First-principles data

With r2SCAN+U, we obtain for cerium gadolinium oxide (Ce8Gd2O19) in P-4m2 (remark: not an altermagnet) a degree of spin polarisation of a current flowing in the best direction of 0.00 %, a maximum altermagnetic spin splitting of 0.00 eV and an average altermagnetic spin splitting of 0.000 eV.

With r2SCAN+rVV10, we obtain for TiSe3 in P21/m a bulk modulus K of 39 GPa.